ordered GaSe0.625S0.375 in P3m1; PBE+D3(BJ); directionally averaged hole effective mass (harmonic mean) 0.285 mₑ
ordered Sn0.25Si0.75O2 in Cmmm; DFT (r2SCAN); directionally averaged hole effective mass (harmonic mean) 1.369 mₑ
NaLi2Bi3S6 in C2/m; DFT (PBEsol) (remark: doubtful); directionally averaged hole effective mass (harmonic mean) 1.157 mₑ
h-boron nitride in P63/mmc, (0001) in-plane biaxial strain of +2%; DFT (LDA) (remark: doubtful); directionally averaged hole effective mass (harmonic mean) 0.925 mₑ
gallium antimonate (GaSbO4) in P3121, using the GaAsO4 cell parameters; DFT (PBE) (remark: doubtful); directionally averaged hole effective mass (harmonic mean) 3.422 mₑ
Hg2MgSTe2 in Imm2; TASK; directionally averaged hole effective mass (harmonic mean) 0.238 mₑ
ordered Si2.5Ge0.5N4 in Pm, (001) in-plane biaxial strain of +3%; DFT (PBE); directionally averaged hole effective mass (harmonic mean) 1.069 mₑ; strain energy per atom 25.12 meV atom⁻¹; avg. in-plane stress (+ = tension) 11.94 GPa
Li2TaNbO6 in R3; DFT (PBE); directionally averaged hole effective mass (harmonic mean) 2.502 mₑ
monoclinic nickel diphosphide; WC (remark: doubtful: the gap is so narrow that the bands may be inverted); directionally averaged hole effective mass (harmonic mean) 0.114 mₑ
ordered AlP0.375As0.625 in Pm, uniaxial [001] strain of -3.6%, laterally clamped; MS2; directionally averaged hole effective mass (harmonic mean) 0.334 mₑ
β-zinc pyrovanadate, uniaxially strained by -1.2% along [100]; DFT (LDA); directionally averaged hole effective mass (harmonic mean) 2.597 mₑ; strain energy per atom 0.597 meV atom⁻¹; uniaxial stress σ (positive in tension) -1.420 GPa
stannite Cu2CdSiTe4; DFT (PBEsol); directionally averaged hole effective mass (harmonic mean) 0.121 mₑ